We ran PBEsol on BY₅ [C2/m] and found that its lattice constant a is 6.166 Å, its lattice constant b is 3.534 Å, its lattice constant c is 15.18 Å, its density is 4.614 g/cm³, its mean distance to the nearest neighbour is 3.036 Å and its mean distance from B to its 6 nearest neighbours is 2.579 Å.
When N₃NbTaV [Amm2] is calculated with PBEsol, the lattice constant a is 2.795 Å, the lattice constant b is 2.876 Å, the lattice constant c is 14.84 Å, the density is 10.21 g/cm³ and the mean distance to the nearest neighbour is 2.144 Å.
We ran r²SCAN+D3(BJ) on BaBi2O4 [C2/m] and found that its lattice constant a is 19.66 Å, its lattice constant b is 4.429 Å, its lattice constant c is 6.151 Å, its density is 7.686 g/cm³, its mean distance to the nearest neighbour is 2.147 Å and its β of the conventional cell is 92.04 °.
When germanium monosulfide [P3m1] (+1% biaxial strain in the (0001) plane) is calculated with r²SCAN+rVV10, the lattice constant a is 3.500 Å, the lattice constant c is 4.480 Å, the density is 3.658 g/cm³, the mean distance to the nearest neighbour is 2.424 Å, the shortest distance from Ge to its first shell of neighbours is 2.424 Å and the longest distance from Ge to its first shell of neighbours is 2.424 Å. When unstrained GeS (amorphous) is measured, the density is 3.31 g/cm³ (freshly precipitated powder).